Simulation summary

crystal & space group & case & functional & DFT-RPBE total energy minus that of the lower structure reported for this attempt [meV per atom] \\
\hline
MnO2 & P2/m & compare: structure & RPBE against the same structure & -9 \\
KTaO3 & Ima2 & compare: structure & RPBE against the same structure & -4 \\
UBC & Pnma & compare: structure & RPBE against the same structure & 20 \\
hexagonal Na$_2$S & P$\bar{6}$2m & compare: structure & RPBE against the same structure & 55 \\
tetragonal PdCs$_2$I$_2$Br$_4$ & I4/mmm & compare: structure & RPBE against the same structure & 9 \\
tetragonal TlLiO$_2$ & I4$_1$/amd & compare: structure & RPBE against the same structure & 83 \\
cubic perovskite ZnCsF$_3$ & - & compare: structure & RPBE against the same structure & 76 \\
tetragonal CuTlS & P4/nmm & compare: structure & RPBE against the same structure & 21 \\
monoclinic WCa$_3$O$_6$ & P2$_1$/c & compare: structure & RPBE against the same structure & 35 \\
hexagonal TaC & P6$_3$/mmc & compare: structure & RPBE against the same structure & 49 \\